compound & space group & system & theory & surface energy σ [J/m^2] \\
\hline
orthorhombic La$_4$Ge$_7$ & C222$_1$, no. 20 & (100) surface plane & DFT-r2SCAN & 0.76 \\